At the LAK with a full core hole on r²SCAN geometries level, a hydroxyl's O at interstitial H (charge +1) in amorphous InGaZnO4 (cooled at 3 K/ps) (remark: such values missed their lab check; a learned potential made the glass; some sites include a lasting rearrangement of the glass) shows an O K-edge absorption centroid (528–548 eV, 1 eV broadening, calibrated to the measured ZnO peak, maximum over 33 sites) of 540.03 eV, an O K-edge centroid scatter (1σ, 33 sites) of 0.28 eV, a 3-site mean of the normalised first moment M_1/M_0 of the O K-edge XAS for absorbers bonded to 2 In (528–548 eV integration window, 1 eV broadening, calibrated against the measured ZnO peak) of 539.26 eV, a center of gravity of the O K-edge absorption between 528 and 548 eV, averaged over the 5 sites with 2 In and 1 Zn nearest neighbors (1 eV broadening, calibrated against the experimental ZnO peak) of 539.15 eV, a center of gravity of the O K-edge absorption between 528 and 548 eV, averaged over the 4 sites with 1 In and 1 Ga nearest neighbors (1 eV broadening, calibrated against the experimental ZnO peak) of 539.62 eV and a centroid of the O K-edge X-ray absorption spectrum between 528 and 548 eV, broadened by 1 eV, aligned to the experimental peak of ZnO and averaged over the 3 sites where O is coordinated by 1 In, 1 Ga and 1 Zn of 539.30 eV.